{"compound": "Sc5Bi4Se", "space_group": "I4/mmm", "system": "(001) surface, 14.6 Å film", "method": "r2SCAN meta-GGA", "calculated band gap [eV]": 0.00}
{"compound": "monoclinic GaPtS", "space_group": "P21, no. 4", "system": "(001) surface plane, 8.4 Å slab", "method": "r2SCAN meta-GGA", "calculated band gap [eV]": 0.00}
{"compound": "orthorhombic CoFeSr2N4", "space_group": "Cmc21, no. 36", "method": "HSE06 hybrid DFT", "calculated band gap [eV]": 0.00}
{"compound": "rhombohedral CuRb2Cs3Sb2", "space_group": "R-3m, no. 166", "method": "PBE0", "calculated band gap [eV]": 2.15}
{"compound": "V4Al5", "space_group": "I4/mmm", "system": "(001) surface, 7.1 Å film", "method": "GGA-PBEsol", "calculated band gap [eV]": 0.00}
{"compound": "K2TlVSe4", "space_group": "I-42m", "system": "(001) surface, 7.6 Å film", "method": "HSE12", "calculated band gap [eV]": 2.74}
{"compound": "rhombohedral ZnRh2Ba", "space_group": "R3m, no. 160", "system": "(11-20) surface plane, 10.9 Å slab", "method": "HSE06 hybrid DFT", "calculated band gap [eV]": 0.00}
{"compound": "rhombohedral In2Ti2N", "space_group": "R-3m, no. 166", "system": "(10-11) surface plane, 10.8 Å slab", "method": "HISS", "calculated band gap [eV]": 0.00}
{"compound": "Mg2CdZnS4", "space_group": "Cm", "system": "(010) surface, 8.0 Å film", "method": "HSE06 hybrid DFT", "calculated band gap [eV]": 3.79}
{"compound": "VSnPt2Se8", "space_group": "C2/m", "system": "sheet, 2 layers", "method": "r2SCAN+rVV10", "calculated band gap [eV]": 0.32}
{"compound": "tetragonal SrRbCl2Br", "space_group": "P4/mbm, no. 127", "method": "GW (G₀W₀@r2SCAN)", "calculated band gap [eV]": 7.24}
{"compound": "orthorhombic ordered CdSn0.5Si0.5P2", "space_group": "Ama2, no. 40", "method": "mBJ", "remark": "doubtful: so small a gap may close between the k-points", "calculated band gap [eV]": 0.02}
{"compound": "La2CoSi", "space_group": "R3m", "system": "(11-20) surface, 8.1 Å film", "method": "r2SCAN meta-GGA", "remark": "doubtful: the gap is so narrow that the bands may be crossed or inverted", "calculated band gap [eV]": 0.04}
{"compound": "ZrTiSi", "space_group": "P4/nmm", "system": "(100) surface, 3.8 Å film", "method": "BEEF-vdW", "calculated band gap [eV]": 0.00}
{"compound": "Y3Pt2Ni", "system": "(110) film, about 12 Å thick ({110} on the underlying cubic axes)", "method": "HSE03", "calculated band gap [eV]": 0.00}
{"compound": "BaMg2AuAg", "space_group": "I4mm", "system": "(100) surface, 8.9 Å film", "method": "HSE06 hybrid DFT", "calculated band gap [eV]": 0.00}
{"compound": "CaCu2Ge", "space_group": "P63/mmc", "system": "(10-10) surface, 7.1 Å film", "method": "HSE06 hybrid DFT", "calculated band gap [eV]": 0.00}
{"compound": "monoclinic Ga4C3", "space_group": "C2/m, no. 12", "method": "HLE16", "calculated band gap [eV]": 0.75}
{"compound": "tetragonal InAg2MgBa", "space_group": "I-4m2, no. 119", "method": "DFT-LDA", "calculated band gap [eV]": 0.00}
{"compound": "BaCaGe", "space_group": "Pnma", "system": "(100) surface, 12.7 Å film", "method": "WC", "remark": "doubtful: the gap is so narrow that the bands may be crossed or inverted", "calculated band gap [eV]": 0.14}
{"compound": "monoclinic ordered Zn4Al0.5Ga0.5", "space_group": "C2/m, no. 12", "method": "r2SCAN-L", "calculated band gap [eV]": 0.00}
{"compound": "orthorhombic Pt3PdCoFe5", "space_group": "Pmm2, no. 25", "method": "GGA-PBEsol", "calculated band gap [eV]": 0.00}
{"compound": "tetragonal Bi2YbO4I", "space_group": "P4/mmm, no. 123", "method": "GGA-PBEsol", "remark": "4f levels left out", "calculated band gap [eV]": 0.00}
{"compound": "Ca3N2", "space_group": "P-3m1", "system": "(10-11) surface, 17.8 Å film", "observed": "bulk Ca3N2 (α, anti-bixbyite, Ia-3): band gap 1.55 eV", "method": "r2SCAN+D3(BJ)", "calculated band gap [eV]": 1.15}